Simulation summary

| Crystal | Functional | Remark | Cahill-Pohl minimum thermal conductivity at 300 K [W/(m K)] | Cahill-Pohl minimum thermal conductivity at high temperature [W/(m K)] | Longitudinal speed of sound [km/s] | Transverse speed of sound [km/s] |
|---|---|---|---|---|---|---|
| Ge–Te–Se glass (44 at.% Ge, 50 at.% Te and 6 at.% Se) | r2SCAN+rVV10 | a learned potential made the glass; its conductivities tend to be high | 0.30 | 0.31 | 2.53 | 1.41 |
| TeO2-WO3-Na2O-Nb2O5 glass (19 mol% WO3, 7 mol% Na2O and 4 mol% Nb2O5, balance TeO2) | r2SCAN+rVV10 | a learned potential made the glass | 0.60 | 0.63 | 3.27 | 1.84 |
| Ge–Sb–Se glass (23 at.% Ge, 23 at.% Sb and 54 at.% Se) | r2SCAN+rVV10 | a learned potential made the glass; its conductivities tend to be high | 0.29 | 0.29 | 2.39 | 1.30 |
| tantalum yttrium oxide glass (Y/(Ta+Y) = 0.23) | r2SCAN+rVV10 | a learned potential made the glass | 0.79 | 0.86 | 4.24 | 2.21 |